DFT results

Crystal, Space group, Case, Theory, Remark, Substitution energy [eV]
wurtzite-stannite copper zinc tin sulfide, -, "Hg replacing Zn (Hg_Zn), site fraction 1/4", HSE06 hybrid DFT, doubtful: it includes the strain energy of another functional's geometry, 1.51
RbEuS2, #166, "As replacing S (As_S), site fraction 1/14", DFT (PBEsol), -, 2.57
CaF2-type cobalt disilicide, -, "Ti replacing Si (Ti_Si), site fraction 1/16", rev-vdW-DF2, doubtful: it includes the strain energy of another functional's geometry, -0.49
wolframite-type NiMoO4, P2/c, "Lu substituting for Mo, 1 in 8", optPBE-vdW, not the ground state; doubtful: it includes the strain energy of another functional's geometry, -0.31